First-principles data

An isolated sheet of CuO (in the SnO lattice) was studied in PBEsol, where its E_vac − EF equals 4.84 eV. Within PBEsol, a sheet of VMoO5 (+1% uniaxial strain in its plane, at right angles to a shortest lattice vector) is found to have an E_vac − EF of 5.47 eV. A sheet of TiTe2 was studied in PBEsol, where its E_vac − EF equals 4.84 eV. A sheet of ZnPd5Br2 was studied in PBEsol, where its E_vac − EF equals 4.99 eV. Within PBEsol, an isolated sheet of NbS2 is found to have an E_vac − EF of 5.32 eV. Within r2SCAN, an isolated sheet of Cu2WBr6 is found to have an E_vac − EF of 4.99 eV. Within rSCAN, an isolated sheet of LuTaS2Se2 (both in-plane lattice constants changed by +0.5%) (remark: doubtful) is found to have an E_vac − EF of 5.87 eV. An isolated sheet of MoS2 (both in-plane lattice constants changed by +0.5%) was studied in HSE06, where its E_vac − EF equals 6.06 eV. An isolated sheet of MnFeBr4 (+1% in-plane uniaxial strain perpendicular to the shortest lattice vector) was studied in PBEsol, where its E_vac − EF equals 5.22 eV. Within PBE, an isolated sheet of TaPbPCl (remark: doubtful) is found to have an E_vac − EF of 3.92 eV. Within PBEsol, an isolated sheet of HfTi2Se6 (+2.4% in-plane uniaxial strain perpendicular to the shortest lattice vector) is found to have an E_vac − EF of 5.30 eV. A sheet of TiSeTe (on the lattice of HfSeTe) was studied in PBEsol (remark: doubtful), where its E_vac − EF equals 5.00 eV. An isolated sheet of PbIn2Te4 (in the PbBi2Te4 lattice) was studied in PBEsol, where its E_vac − EF equals 5.40 eV. An isolated sheet of Ga2SeTe2 was studied in HSEsol (remark: doubtful: this k-mesh is coarse for a metal), where its E_vac − EF equals 5.24 eV. An isolated sheet of SrZrTe6 was studied in PBEsol (remark: doubtful), where its E_vac − EF equals 4.39 eV. Within PBE, an isolated sheet of SbVN2Cl2 (both in-plane lattice constants changed by +0.8%) is found to have an E_vac − EF of 5.68 eV. An isolated sheet of CaSnSe2Te (in the PbSnSe2Te lattice) was studied in WC (remark: doubtful), where its E_vac − EF equals 5.13 eV. A sheet of TiReS4 was studied in PBE+SOC, where its E_vac − EF equals 5.77 eV. Within PBE, an isolated sheet of HfVS4 is found to have an E_vac − EF of 5.91 eV. An isolated sheet of PbTiTe3 was studied in HSEsol (remark: doubtful: this k-mesh is coarse for a metal), where its E_vac − EF equals 5.25 eV. Within revPBE, an isolated sheet of NbTe2 is found to have an E_vac − EF of 4.94 eV. An isolated sheet of Zr2VSe6 was studied in BLYP, where its E_vac − EF equals 5.18 eV. An isolated sheet of Fe2AsI (in-plane uniaxial ε = +1%, ⊥ shortest lattice translation, other dimensions kept constant) was studied in rVV10 (remark: doubtful), where its E_vac − EF equals 5.26 eV. Within PBE, an isolated sheet of FeSe (both in-plane lattice constants changed by -0.8%) (remark: doubtful) is found to have an E_vac − EF of 4.32 eV. An isolated sheet of MoReS4 (both in-plane lattice constants changed by -0.8%) was studied in PBE, where its E_vac − EF equals 4.50 eV. Within r2SCAN, an isolated sheet of WVS4 is found to have an E_vac − EF of 5.99 eV. Within r2SCAN, an isolated sheet of Hf3VSe8 (remark: doubtful) is found to have an E_vac − EF of 5.35 eV. Within LDA, an isolated sheet of Sn2SiTe4Se2 is found to have an E_vac − EF of 5.46 eV. An isolated sheet of NbO2 was studied in PBEsol, where its E_vac − EF equals 7.09 eV. Within PBEsol, an isolated sheet of ordered ReS0.5Se1.5 (remark: doubtful) is found to have an E_vac − EF of 4.16 eV. Within HSE06, an isolated sheet of VSe2 (remark: doubtful: this k-mesh is coarse for a metal) is found to have an E_vac − EF of 4.91 eV. Within PBE, an isolated sheet of HfTiSe2Te2 (remark: doubtful) is found to have an E_vac − EF of 4.83 eV.